{"compound": "NbWMoSi₆", "space_group": "Imm2", "system": "at 8 GPa", "method": "DFT (r2SCAN)", "a-axis lattice constant [Å]": 3.180, "unit-cell parameter b [Å]": 7.858, "c-axis length [Å]": 9.584, "density [g/cm^3]": 7.506, "average nearest-neighbour interatomic distance [Å]": 2.585, "shortest Nb–neighbor distance in the first coordination shell [Å]": 2.625}
{"compound": "ZnBi₂O₆", "space_group": "Pmn2₁", "system": "+2.4% uniaxial strain along [010], other dimensions held", "method": "MACE-MPA-0 (machine-learned potential)", "remark": "doubtful", "E_strain [meV/atom]": 0.508, "σ_uniaxial (tensile > 0) [GPa]": -0.469}
{"compound": "LiAgSbNi₃O₈", "space_group": "R3m", "method": "DFT-PBEsol", "calculated band-gap energy [eV]": 0.00}
{"compound": "ScAlN₂", "space_group": "P3m1", "method": "hybrid DFT (HSE06)", "calculated band-gap energy [eV]": 4.36}